formula & symmetry & case & functional & remark & result \\
\hline
ScBi2S4Cl & No. 12 & - & r2SCAN meta-GGA & doubtful: it includes the strain energy of another functional's geometry & formation energy -1.13 eV/atom \\
CaCO3-IIIb & P-1 & - & HISS & - & computed smallest direct gap 8.066 eV \\
HfTi4NbN6 & No. 6 & Pb substitutional on Ti (site 4 of 4), site fraction 1/8 & r2SCAN+SOC & doubtful: it includes the strain energy of another functional's geometry & substitution energy 8.48 eV \\
NbSn2(001) slab & No. 139 & film thickness 13.9 Å & r2SCAN+D3(BJ)-ATM & - & density of states within about 0.2 eV of the Fermi level 0.504 states/eV per atom \\
VNi & - & (110) film, about 9 Å thick ({100} on the underlying cubic axes), with Pt for the outermost Ni & r2SCAN meta-GGA & - & density of states within about 0.2 eV of the Fermi level 1.117 states/eV per atom \\
BaCuPS4 & No. 82 & Ni substitutional on Cu, site fraction 1/4 & PBEsol+DMFT & - & largest lasting moment of a d shell in the paramagnet 0.953 μB; largest instantaneous moment of a d shell 1.066 μB \\
MgHfO3 & R-3 & (10-11) surface, 17.5 Å film & HSE06 hybrid DFT & - & computed band gap 5.27 eV \\
CaGe2As2 & No. 166 & two-dimensional (2D) nanosheet, layer number N = 1 & r2SCAN+rVV10 & - & cleavage energy 0.79 J/m2 \\